Calculated properties

crystal & symmetry & functional & result \\
\hline
Tl4CdF6 & R-3c & r2SCAN meta-GGA & formation energy per atom -2.01 eV atom⁻¹ \\
TlMg4Mn6O15 & R32 & HSE06 hybrid DFT & calculated Eg^dir 2.28 eV; calculated SOC-corrected band gap 2.27 eV \\
monoclinic C8H40N4O16P4 & P21/c & r2SCAN+rVV10 & shortest H–O bond length 1.01 Å; shortest H–N bond length 1.03 Å; shortest C–H bond length 1.09 Å; shortest P–O bond length 1.51 Å \\
monoclinic Pa2TlNa3Te6 & C2/m & r2SCAN+rVV10 & calculated bandgap 0.69 eV \\
orthorhombic Sn8NiY4 & Pmm2 & r2SCAN meta-GGA & real part of the dielectric function at 633 nm -1.1; ε″(633 nm) 20 \\
tetragonal ZnCaSbF & P4/nmm & r2SCAN meta-GGA & electric field gradient Vzz at Ca 1.72 ×10²¹ V/m²; electric field gradient asymmetry η at the calcium nucleus 0.00; Ca quadrupolar coupling constant CQ (absolute value) 1.70 MHz; max. NQR freq. (Ca) 0.363 MHz; electric field gradient Vzz at Zn -1.10 ×10²¹ V/m²; electric field gradient asymmetry η at the zinc nucleus 0.00 \\
triclinic C30H30Dy2N2O16 & P-1 & r2SCAN+rVV10 & compression modulus 25 GPa \\
monoclinic Al2GaPd & P21/m & r2SCAN meta-GGA & C11 90.0 GPa; C12 79.0 GPa; C13 92.0 GPa; C22 162 GPa; C23 85.3 GPa; C33 221 GPa \\
rhombohedral AcHI2 & R3m & r2SCAN+rVV10 & hole effective mass in the ab plane 1.7 m₀; hole effective mass along the c axis 2.9 m₀ \\
Rb2TlCdF6 & I4/m & r2SCAN meta-GGA & volume per atom 18.4 Å3/atom \\
tetragonal Ag4Ba2GeSb3 & P-4m2 & r2SCAN+rVV10 & average Bader charge of Ba 1.31 e; average Bader charge of Ag -0.25 e; average Bader charge of Ge -0.19 e; average Bader charge of Sb -0.48 e \\
BaSO4 & Cmcm & r2SCAN meta-GGA & splitting of the top two valence bands 0.00 eV \\